crystal, case, theory, normal stress at 0% elongation [GPa], normal stress at 3% elongation [GPa], normal stress at 6% elongation [GPa], normal stress at 9% elongation [GPa]
Σ3 (11-1)/(-1-15)[1-10] asymmetric tilt grain boundary in fcc Cu, "elongated normal to the grain boundary at 0 K with transverse dimensions constrained, 39-site bicrystal of least width 2.5 Å, boundaries separated by 14 Å, 450 eV plane-wave cutoff, strain based on the clean bicrystal's length, positive values tensile", PBEsol, -0.2, 6.1, 11.0, 14.9